First-principles data

Task: estimate the DFT (r2SCAN) result for CaCu5-type LaNi5 in P6/mmm.
Answer: largest atomic moment 0.49 μB, magnetisation 0.25 T, size of the spin polarisation at Fermi level 56 % and lead of parallel spins over the best other order 25 meV per magnetic atom

Task: estimate the r2SCAN+rVV10 result for the (103) surface of BeCdSn2Sb4 in I-42m.
Answer: surface energy 0.69 J/m²